DFT results

PBEsol predicts that RhGa (Pm-3m) (keeping the CoGa lattice) has a resistivity ρ at 300 K of 5.7 uOhm cm.